| compound | symmetry | case | functional | lowest zone-centre optic mode frequency (negative when imaginary) [cm-1] |
|---|---|---|---|---|
| VN | P6$_3$mc | - | DFT (r2SCAN) | 125.2 |
| ordered RuGe$_{0.5}$Si$_{0.5}$ | P2$_1$ | uniaxial strain ∥ [010]: -1.5% | PET-OMat-S (machine-learned potential) | 122.2 |
| TaRuCoAl | P4mm | - | DFT-PBEsol | 143.5 |
| Cd$_2$HgS$_3$ | I$\bar{4}$m2 | +2% (001) biaxial strain | DFT (r2SCAN) | 31.76 |
| ordered Mg$_{0.2}$Cd$_{0.8}$O | R3m | - | DFT (LDA) | 28.18 |
| PdCuAl2 | P-3m1 | on the lattice of AuCuAl2 | DFT-PBEsol | 130.5 |
| SnPtSe2S2 | - | sheet | DFT-PBE | 87.62 |
| α-SnS | - | -1.2% (100) biaxial strain | DFT (LDA) | 42.09 |